| Compound | Symmetry | System | Functional | Remark | Result |
|---|---|---|---|---|---|
| BaCuAlSi2 | I-4m2, #119 | - | r2SCAN+rVV10 | - | average volume per atom 19.7 Å3/atom |
| BaIr | P63/mmc, #194 | V_Ba^{×}, 32-atom simulation cell, Ba-rich chemical potentials | DFT (PBEsol) | - | ΔEf 3.19 eV |
| NbW2Mo (110) | F-43m, #216 | 11.2 Å slab | TASK | doubtful | average DOS within approximately ±0.2 eV of the Fermi level 0.571 states/eV per atom |
| AgCu2Al2 (100) | P4/mbm, #127 | 7.1 Å slab | DFT-LDA | doubtful: it includes the strain energy of another functional's geometry | specific surface energy 1.65 J/m2 |